PBEsol gives Ca substituting for K (10-fold site) in K5PdO2Br [P4/mmm] (1 in 20) a substitutional energy of -0.69 eV.
r²SCAN predicts that Ca₃Ir₂Ge₄ [C2/m, No. 12] has a cell volume per atom of 20.7 Å^3/atom.
r²SCAN predicts that YNbSi(100) surface [P4/nmm, No. 129] (slab thickness = 5.9 Å) has a work function of 3.66 eV.
PBEsol predicts that a V_Pb× center in CaPtPb₂O₆ [Cmmm, No. 65] (30-atom supercell, elemental reference states) has an E_f of 5.08 eV.
r²SCAN gives the (100) surface of ZrTiSn [P4/nmm] (9.9 Å film) a mean density of states in a window of roughly ±0.2 eV centred on E_F of 1.242 states/eV per atom.
SevenNet-l3i5 (machine-learned potential) gives a V_Pt× center in MnPt₂Cu₅ [Pbam, No. 55] (32-atom supercell, elemental reference states) an E_f of 2.06 eV.
r2SCAN+rVV10 predicts that a Pb_In center in InGeTe [R-3m, No. 166] (sublattice concentration 1/8) has a substitutional energy of 1.13 eV.
HSE06 predicts that YInSe₃(100) surface [P2₁/m, No. 11] (slab thickness = 7.0 Å) has a calculated min. direct gap of 2.790 eV.
MS-B86bl predicts that NbMo₅CN₅ [Pm, No. 6] has a mean density of states in a window of roughly ±0.4 eV centred on E_F of 0.430 states/eV per atom.
HSE06 gives the (10-10) surface of Sc3AgIn2 [P-3m1] (8.5 Å film) a mean density of states in a window of roughly ±0.2 eV centred on E_F of 0.612 states/eV per atom.
HISS gives Cs₂TeI₄(101) surface [I4/mmm, No. 139] (slab thickness = 19.3 Å) a calculated min. direct gap of 2.891 eV.
vdW-DF2 predicts that a V_Cs× center (next to 1 P) in ordered CsSrP₀.₅As₀.₅ [P4mm, No. 99] (24-atom supercell) (remark: doubtful: the moment doesn't fit the electron count, so bands are partly filled on this k-mesh) has a net spin magnetisation per cell of 0.796 μB and a largest local magnetic moment (spin contribution) of 0.046 μB.